Calculations on defect complex of an oxygen vacancy and an added hydrogen atom near the a-HfO2/a-Al2O3 heterointerface (distance from interface 1 into the amorphous HfO2: 1.9 Å) with HSE06 (remark: one site in one model; the defect moves or rebonds away from this site; a lower structure may be missing; the passivant doesn't stay bonded at the defect; a nearby site is lower; a lower state of another sort isn't counted; includes a wider rearrangement of the stack; not checked against measurements) yield a binding energy (positive if bound) relative to a free H atom (Fermi level at the VBM of amorphous HfO2) of 3.91 eV and a binding energy (positive if bound) relative to a free H atom (Fermi level at mid-gap of amorphous HfO2) of 1.14 eV.
Calculations on the reaction O-MoF5* + H2O → O-MoF4(OH)* + HF (co-reactant's ligand exchange; following O-H* + MoF6 → O-MoF5* + HF; the grafted Mo is bonded to one O and one OH of the surface) on OH-covered a-InGaZnO4 with 6.9 OH nm⁻² (lateral cell area of 1.16 nm²) with RPBE//r2SCAN+rVV10 (remark: not checked against measurements; one patch of a glass that a learned potential made) yield an adsorption energy before reaction (negative if bound) of -0.16 eV, a reaction energy (from the separated reactants to the separated products) of -0.16 eV, a reaction energy (from the separated reactants to the separated products, at the best site found) of 0.01 eV, a reaction energy (from the separated reactants to the adsorbed products, before desorption) of -0.69 eV and a desorption energy of the gaseous product of 0.54 eV.
With PBEsol, we obtain for non-polar orthorhombic (Pbcn) HfO2 with N on 3.12% of the anion sites and compensating vacancies on 1.56% of the O sites (in its most stable orientation for a coherent match to the (111) plane of the polar polymorph under +2% biaxial strain, Hf32O61N2 supercell) (remark: not checked against measurements) an energy relative to the polar Pca21 film of 56.4 meV per formula unit.
Calculations on a complex of one oxygen vacancy and 2 fluorine atoms near the interface of SiO2 on GaN(1-100) (distance from interface 1 into the amorphous SiO2: 0.7 Å) with r2SCAN (remark: one site in one model; not checked against measurements) yield a passivation reaction energy (negative if exothermic) exchanging atoms with F2 molecules (Fermi level at mid-gap of GaN) of -8.02 eV and a passivation reaction energy (negative if exothermic) from 2 HF, releasing H2 (Fermi level at mid-gap of GaN) of -2.39 eV.
With RPBE, we obtain for the Σ9(221)[1-10] STGB in CsCl-type RuAl with Ni substituted for Ru (number of solute atoms per unit GB area = 1.25 nm⁻²) (remark: not checked against measurements; the solute's site lies off the boundary plane) a segregation energy from the same sort of site in bulk RuAl (negative if bound) (most stable site) of -0.01 eV.
With TASK on r2SCAN geometries, we obtain for 4H-SiC (P63mc) doped with sulfur to 3.0×10²¹ cm⁻³ (6.25% of the silicon sites) (periodic neutral impurity centers of C1h symmetry, pseudo-cubic site with a first shell of 4 C, pristine r2SCAN lattice vectors, non-SOC calculation) (remark: not checked against measurements) a theoretical mean energy of the S p level in the gap (above the valence band edge) of 1.60 eV, a theoretical bottom of the S p level in the gap (above the valence band edge) of 0.72 eV, a theoretical top of the S p level in the gap (above the valence band edge) of 2.03 eV, a filling of the S p level in the gap of 100 % and a share on S of the S p level in the gap of 29 %.
With r2SCAN, we obtain for the N_O–La_Zr complex in ordered Hf0.5Zr0.5O2 in Pc (polar orthorhombic phase, Hf and Zr in alternate (001) planes, charge 0, on the O site with 2 Zr at 2.04 to 2.16 Å and 1 Hf at 2.13 Å, atom: O with 2 Hf at 2.10 to 2.20 Å, 1 Zr at 2.18 Å and 1 La at 2.49 Å, 2.5 Å from the defect) a Bader charge of O (ground state) of -1.34 e and a change in the Bader charge of O (from the perfect crystal) of 0.00 e.
With LAK on r2SCAN geometries, we obtain for a Zn atom (neighbours O at 1.90, 1.91 and 1.94 Å; nearest metal In at 2.97 Å; 1.89 Å from the defect) at an O vacancy with one H 2.0 Å away (charge 0; as H on metal; the missing O was bonded to 2 In and 2 Zn; the metals nearest to the vacant site are Zn at 1.9 Å, In at 2.0 Å, In at 2.2 Å, Zn at 3.0 Å and Zn at 3.3 Å) in amorphous indium-zinc oxide (1:2 In:Zn) (remark: a learned potential made the glass; it may ionize in a larger cell; this form is never the stable one in HSE06) a net s spin on the atom (in its PAW sphere) of 0.013 electrons, a net p spin on the atom (in its PAW sphere) of 0.025 electrons and a net d spin on the atom (in its PAW sphere) of 0.013 electrons.
Calculations on the recoil ejection of SiF2(OH) from the surface of a-SiO2 with free OH (reconstructed) + 5.5 HF nm⁻² (whole SiF2(OH) group kicked along the outward surface normal, 1 Si–O bond to the surface, group's Si atom 1.40 Å below the topmost atom, 1.45 nm² cell, 0 K) with r2SCAN (remark: a learned potential made the glass) yield a length of its Si-O bond to the surface (before the kick) of 1.61 Å, a Si-O bond length within the group (before the kick) of 1.60 Å, a mean Si-F bond length within the group (before the kick) of 1.58 Å, a O-H bond length within the group (before the kick) of 1.03 Å, a total Bader charge of the group (before the kick) of 0.78 e and a Bader charge of the kicked Si (before the kick) of 3.25 e.
Calculations on the reactant-complex minimum on the gas-phase potential energy surface for the protolysis MoF5 + (CH3)2NNH2 → Mo(CH3N(CH3)NH)F4 + HF (doublet state) with ωB97X-D3(BJ) yield a Mo-F distance (bond that the reaction breaks) of 1.84 Å, a Mo-F Mayer bond order (bond that the reaction breaks) of 0.89, a H-N distance (bond that the reaction breaks) of 1.02 Å, a H-N Mayer bond order (bond that the reaction breaks) of 0.98, a Mo-N distance (bond that the reaction forms) of 2.27 Å and a Mo-N Mayer bond order (bond that the reaction forms) of 0.51.
With PW6B95-D3(BJ)//ωB97X-D3(BJ), we obtain for the gas-phase protolysis ScCp2Cl + HCOOH → Sc(HCOO)Cp2 + HCl (remark: the same calculation in ωB97M-V missed its lab check on transition metals' reaction enthalpies) a reaction enthalpy at 298 K of -28.9 kJ/mol.
With r2SCAN+rVV10, we obtain for antipolar orthorhombic (Pbca) HfO2 with Gd on 12.5% of the cation sites and F on 6.25% of the anion sites (stress-free, one quasi-random Hf28Gd4O60F4 cell) an effective coordination number of Gd of 6.9, a mean bond length of Gd of 2.296 Å, an effective coordination number of Hf of 6.8, a mean bond length of Hf of 2.134 Å, an effective coordination number of O of 3.4 and a mean bond length of O of 2.141 Å.
With r2SCAN ΔSCF on r2SCAN+rVV10 geometries, we obtain for an O atom (bonded to 3 Ta of the surface) of reacted HCOOH (split into CH2O (on Ta) and O (on Ta)) on bare θ-TaN(0001), ending in Ta (adsorbate coverage of 1.12 per nm²) (remark: not checked against measurements; the surface is metastable, as it has a lower form; other products may be lower) a core-level O 1s binding-energy shift (relative to O bonded to C in gaseous HCOOH, after adding the adsorbate-free surface's work function) of -3.32 eV, an initial-state part of the O 1s shift (relative to O bonded to C in gaseous HCOOH, after adding the adsorbate-free surface's work function) of 1.22 eV and a final-state (screening) part of the O 1s shift (relative to O bonded to C in gaseous HCOOH, after adding the adsorbate-free surface's work function) of -4.54 eV.
With LAK, we obtain for H on O's site in a stack of amorphous HfO2 between Ru(0001) electrodes (9.0 Å from the electrode's outer plane at interface 1, in the amorphous HfO2, at a site bonded to 3 Hf, 10.5×10¹³ per cm²) (remark: one site in one model; includes another atom's leaving its site; includes a wider rearrangement of the stack; a lone defect's would differ; not checked against measurements) a formation energy at the electrode's Fermi level (against H2 molecules and O2 molecules) of 3.52 eV.
With DD-r2SCAN, we obtain for the Mg_Sc–F_O complex in bixbyite Sc2O3 (minimum-energy configuration at every charge state) (remark: not checked against measurements) a lowest principal value of the elastic dipole (positive if it expands the crystal) (charge 0) of -2.5 eV, a middle principal value of the elastic dipole (positive if it expands the crystal) (charge 0) of -1.4 eV and a highest principal value of the elastic dipole (positive if it expands the crystal) (charge 0) of -0.8 eV.
Calculations on gaseous LaBr (name: lanthanum monobromide) with binary-encounter-Bethe (BEB) theory on G0W0 levels//ωB97X-D3(BJ) (remark: not checked against measurements; a ground state's spin is unsure; spin-contaminated) yield an electron-impact ionization rate coefficient (Maxwellian electrons, kT = 2 eV) of 4.4e-15 m³/s, an electron-impact ionization rate coefficient (Maxwellian electrons, kT = 3 eV) of 1.6e-14 m³/s, an electron-impact ionization rate coefficient (Maxwellian electrons, kT = 5 eV) of 5.3e-14 m³/s and an electron-impact ionization rate coefficient (Maxwellian electrons, kT = 10 eV) of 1.6e-13 m³/s.